{"compound": "CHf3NZr", "space_group": "No. 38", "system": "(010) face, 7.5 Å film", "method": "PBE", "remark": "doubtful: it includes the strain energy of another functional's geometry", "surface energy [J/m²]": 2.2}
{"compound": "BeCd2Mg2Te5", "space_group": "No. 160", "system": "(11-20) face, 4.5 Å film", "method": "PET-OMat-S (machine-learned potential)", "surface energy [J/m²]": 0.2}
{"compound": "ordered AlP0.25As0.75", "space_group": "No. 8", "system": "(010) face, 6.0 Å film", "method": "r2SCAN", "surface energy [J/m²]": 0.9}
{"compound": "Rb2ClI", "space_group": "P4/mmm", "system": "(110) surface, 8.8 Å film", "method": "PET-OMat-S+D3(BJ) (machine-learned potential)", "surface energy [J/m²]": 0.2}
{"compound": "CoFeMn", "space_group": "No. 42", "system": "(100) face, 5.5 Å film", "method": "PBEsol", "remark": "doubtful", "surface energy [J/m²]": 2.7}
{"compound": "InN3ScY", "space_group": "No. 44", "system": "(010) face, 7.1 Å film", "method": "r²SCAN+D3(BJ)-ATM", "surface energy [J/m²]": 1.3}
{"compound": "NiRuSi4", "space_group": "No. 123", "system": "(101) face, 9.6 Å film", "method": "PBE", "surface energy [J/m²]": 1.2}
{"compound": "Mo", "space_group": "Im-3m", "system": "(001) surface, 6.3 Å film", "method": "PBE", "surface energy [J/m²]": 3.2, "experiment": "Mo (bcc, Im-3m): mean surface energy 2.2 J/m²"}
{"compound": "ZrN", "space_group": "P63/mmc", "system": "(10-10) surface, 11.0 Å film", "method": "PBEsol", "surface energy [J/m²]": 2.4}
{"compound": "Pb6S3SeTe2", "space_group": "No. 10", "system": "(110) face, 3.8 Å film", "method": "PET-OMat-S (machine-learned potential)", "surface energy [J/m²]": 0.4}
{"compound": "ordered Ga0.5Al0.5Sb", "space_group": "No. 156", "system": "(11-20) face, 11.0 Å film", "method": "PBE", "surface energy [J/m²]": 0.4}
{"compound": "ferroelectric NNaO2", "system": "(010) face, 13.5 Å film", "method": "BLYP", "remark": "doubtful: it includes the strain energy of another functional's geometry", "surface energy [J/m²]": 0.4}